Simulation summary

With r2SCAN+U, we obtain for Li3MnF5 in P-1 a magnetic moment per atom of 0.0 μB/atom.